1. rhombohedral NaLi₂O₃ (R32): HSE06 (remark: doubtful: the cell and its end members may not have kept one structure) energy of mixing from LiO and NaO in the P-6m2 structure 112.6 meV/atom